Crystal, System, Functional, Remark, Result
the gas-phase protolysis Rh(acac)(cod) + H2O2 → Rh(OOH)(cod) + Hacac, "Hacac: acetylacetone (enol), acac: acetylacetonate, cod: 1,5-cyclooctadiene", ωB97M-V//ωB97X-D3(BJ), this method missed its lab check on transition metals' reaction enthalpies, reaction enthalpy at 298 K 99.1 kJ/mol; Gibbs energy of reaction at 100 °C and 1 bar 88.2 kJ/mol; Gibbs energy of reaction at 200 °C and 1 bar 84.9 kJ/mol; Gibbs energy of reaction at 300 °C and 1 bar 81.7 kJ/mol; Gibbs energy of reaction at 400 °C and 1 bar 78.5 kJ/mol
the gas-phase abstraction Si(CH3)4 + Br → Si(CH2)(CH3)3 + HBr, -, r²SCAN-D4//ωB97X-D3(BJ), -, reaction enthalpy at 298 K 40.7 kJ/mol